DFT results

Calculations on an N atom (bonded to 1 H at 1.01 Å and 3 Ga at 1.95 Å; bonded to the added H; 6.3 Å into the Al0.25Ga0.75N from the interface at the Ga face (0001) of GaN) at interstitial H (charge +1; 5.3 Å into the Al0.25Ga0.75N from the interface at the Ga face (0001) of GaN) in a stack of coherently strained Al0.25Ga0.75N on GaN(0001) with HSE (remark: one small model of the interface; the alloy is an ordered stand-in) yield an intrinsic-atomic-orbital (IAO) charge of N (ground state) of -0.80 e.

Calculations on an N atom (bonded to 4 Si at 1.80 to 1.92 Å; 4.2 Å from the defect's centre; 1.0 Å into the amorphous SiO2 from the interface at the Si face (0001) of 4H-SiC) at an O vacancy (charge +2; 3.9 Å into the amorphous SiO2 from the interface at the Si face (0001) of 4H-SiC) in a stack of nitrided SiO2 on the polar faces of 4H-SiC with HSE (remark: one small model of the interface) yield an intrinsic-atomic-orbital (IAO) charge of N (ground state) of -1.06 e.

Calculations on an N atom (bonded to 2 Si at 1.72 Å and 1 Ga at 1.90 Å; 2.8 Å from the defect's centre; 1.2 Å into the amorphous Si3N4 from the interface at the Ga face (0001) of GaN) at an N dangling bond (backed by two Si and one Ga) (charge 0; spin moment 1 μB; 1.3 Å into the amorphous Si3N4 from the interface at the Ga face (0001) of GaN) in a stack of Si3N4 on the polar faces of GaN with HSE (remark: one small model of the interface; the carrier is trapped on other atoms nearby) yield an intrinsic-atomic-orbital (IAO) charge of N (ground state) of -1.05 e.

Calculations on an N atom (bonded to 1 H at 1.01 Å and 2 Si at 1.71 to 1.75 Å; 5.1 Å from the defect's centre; 2.9 Å into the amorphous Si3N4 from the other interface) at an N vacancy (charge 0; spin moment 1 μB; 5.8 Å into the amorphous Si3N4 from the interface) in a stack of SiO2 on Si3N4 with HSE (remark: one small model of the interface; atoms move off their sites; a lower structure may be missing) yield an intrinsic-atomic-orbital (IAO) charge of N (ground state) of -1.03 e.

Calculations on an N atom (bonded to 3 Si at 1.74 to 1.85 Å; 3.0 Å from the defect's centre; 2.0 Å into the amorphous Si4O5N2 from the interface) at an N vacancy (charge +1; 1.6 Å into the amorphous Si4O5N2 from the interface) in a stack of Si4O5N2 on Si(001) with HSE (remark: one small model of the interface) yield an intrinsic-atomic-orbital (IAO) charge of N (ground state) of -1.09 e.